| Formula | Symmetry | Theory | Remark | Total magnetic moment per atom [μB/atom] | experimental value |
|---|---|---|---|---|---|
| hcp Y | - | r2SCAN+D3 | - | 0.68 | - |
| Fe3Al2Si3O12 | No. 230 | DFT (r2SCAN) | - | 0.20 | - |
| MgFe2O4 | No. 74 | HSEsol | - | 0.00 | MgFe2O4 (spinel, Fd-3m): saturation moment per atom = 0.157 μB (extrapolated to 0 K) |
| FeCr2O4 | No. 227 | DFT (r2SCAN) | in its own antiferromagnetic order | 0.00 | saturation moment per atom = 0.11 μB (spinel) |